Simulation summary

According to PBEsol, layered perovskite Sr2MoO4 [I4/mmm] (+1.6% (100) biaxial strain, out-of-plane dimension fixed) (remark: doubtful) has a total energy per atom referenced to zero strain of 7.583 meV/atom.
According to PBE, a nanosheet of Pt2SSe3 (+4.8% equibiaxial in-plane strain) has a total energy per atom referenced to zero strain of 50.71 meV/atom and a mean normal membrane stress (tension positive) of 3.938 N/m.
According to r²SCAN, TaWMoN3 [R3] (+4.5% biaxial strain in the (0001) plane, other dimensions held) has a total energy per atom referenced to zero strain of 97.09 meV/atom and a direction-averaged in-plane stress σip (positive for tension) of 30.15 GPa.
At the PBEsol level, CsBiF4 [R-3m] (under +2.25% shear between [0001] and [1-100]) shows a total energy per atom referenced to zero strain of 0.602 meV/atom and a stress in shear of 0.431 GPa.
According to MEAM (force field), wurtzite aluminium nitride [P6_3mc] (under biaxial strain of +1.6% in the (11-20) plane) has a total energy per atom referenced to zero strain of 5.319 meV/atom and a direction-averaged in-plane stress σip (positive for tension) of 5.219 GPa.
At the PBEsol level, rutile titania (uniaxial strain ∥ [001]: +3%, transverse dimensions constant) shows a total energy per atom referenced to zero strain of 13.16 meV/atom and a uniaxial tensile stress (negative in compression) of 13.58 GPa.
According to PBEsol0, h-scandium mononitride [P6_3/mmc] (uniaxial strain ∥ [0001]: -3%, transverse dimensions constant) (remark: doubtful: it includes the strain energy of another functional's geometry) has a total energy per atom referenced to zero strain of 13.26 meV/atom.
According to PET-OMat-S (machine-learned potential), LaCuOS (lanthanum copper oxysulfide) [P4/nmm] (under biaxial strain of +1% in the (110) plane) has a total energy per atom referenced to zero strain of 1.338 meV/atom and a direction-averaged in-plane stress σip (positive for tension) of 1.255 GPa.
At the PBE+D3(BJ) level, CdHgCl2Br2 [P2_1/m] (uniaxial strain ∥ [010]: +1.6%, transverse dimensions constant) shows a total energy per atom referenced to zero strain of 0.624 meV/atom and a uniaxial tensile stress (negative in compression) of 0.620 GPa.
According to CHGNet 0.3.0 (machine-learned potential), a nanosheet of SnSSe (-0.75% in-plane uniaxial strain perpendicular to the shortest lattice vector) has a total energy per atom referenced to zero strain of 0.164 meV/atom and a 2D uniaxial stress σ (positive in tension) of -0.145 N/m.
At the PBE level, BaAlSiH [P3m1] (-2.4% (0001) biaxial strain, out-of-plane dimension fixed) (remark: doubtful: it includes the strain energy of another functional's geometry) shows a total energy per atom referenced to zero strain of 25.12 meV/atom.
According to PBE, SrY2Si2 [P4mm] (uniaxial [001] strain of +2%) has a total energy per atom referenced to zero strain of 0.690 meV/atom and a uniaxial tensile stress (negative in compression) of 0.349 GPa.
According to SevenNet-0 (machine-learned potential), BaSrSnTiO6 [Pmmm] (uniaxial [001] strain of +1%) has a total energy per atom referenced to zero strain of 0.964 meV/atom and a uniaxial tensile stress (negative in compression) of 2.301 GPa.
At the PBEsol level, Sn3SiO8 [R-3] (under biaxial strain of +1% in the (0001) plane) shows a total energy per atom referenced to zero strain of 3.008 meV/atom and a direction-averaged in-plane stress σip (positive for tension) of 5.042 GPa.
According to PBEsol, β-quartz silicon dioxide (under biaxial strain of +1.5% in the (11-20) plane) has a total energy per atom referenced to zero strain of 3.587 meV/atom and a direction-averaged in-plane stress σip (positive for tension) of 3.113 GPa.
At the GFN1-xTB (tight binding) level, InGaAlP3 [Imm2] (under biaxial strain of +1.5% in the (001) plane) shows a total energy per atom referenced to zero strain of 2.950 meV/atom and a direction-averaged in-plane stress σip (positive for tension) of 1.340 GPa.
According to PET-OMAD-S (machine-learned potential), ScCu2GaO4 [P312] (under biaxial strain of +1.5% in the (0001) plane) has a total energy per atom referenced to zero strain of 3.857 meV/atom and a direction-averaged in-plane stress σip (positive for tension) of 3.403 GPa.
According to MACE-MPA-0 (machine-learned potential), MnFe2Ni3 [P4/mmm] (+1% biaxial strain in the (001) plane, other dimensions held) has a total energy per atom referenced to zero strain of 1.982 meV/atom and a direction-averaged in-plane stress σip (positive for tension) of 2.707 GPa.
At the SevenNet-l3i5+D3(BJ) (machine-learned potential) level, zincite (zinc(II) oxide) (under +3.6% shear between [0001] and [11-20]) shows a total energy per atom referenced to zero strain of 1.693 meV/atom and a stress in shear of 1.241 GPa.
At the PET-OMAD-S (machine-learned potential) level, SnGe3Si2N8 [Pm] (under +1.5% shear between [010] and [001]) shows a total energy per atom referenced to zero strain of 0.434 meV/atom and a stress in shear of 0.629 GPa.
At the PBEsol level, a sheet of Bi3Sb3SeS2Te6 (+0.8% biaxial strain in its plane) shows a total energy per atom referenced to zero strain of 0.776 meV/atom and a mean normal membrane stress (tension positive) of 0.621 N/m.
At the PBEsol level, ilmenite magnesium metastannate (uniaxial [0001] strain of -0.75%) shows a total energy per atom referenced to zero strain of 0.467 meV/atom and a uniaxial tensile stress (negative in compression) of -1.460 GPa.
At the PBEsol level, TiSnS4 [Imma] (under +1.8% shear between [010] and [001]) shows a total energy per atom referenced to zero strain of 0.708 meV/atom and a stress in shear of 0.596 GPa.
According to GFN1-xTB (tight binding), Ga8P3NAs4 [R3m] (-0.75% biaxial strain in the (0001) plane) has a total energy per atom referenced to zero strain of 1.056 meV/atom and a direction-averaged in-plane stress σip (positive for tension) of -1.048 GPa.